Calculated properties

| formula | system | theory | remark | electronic energy of the post-reaction complex with respect to the separated reactants [kJ mol⁻¹] |
|---|---|---|---|---|
| H$_{3}$PO$_{4}$-aided hydrolytic Si-O bond rupture in SiF$_{3}$-OGe(OH)$_{3}$ in water, a cluster model of SiGe's oxide | microsolvated by 3 extra waters, 1 mol/L etchant, associative route | ωB97M-V/SMD//B3LYP-D4 | this method missed its lab check | -46.4 |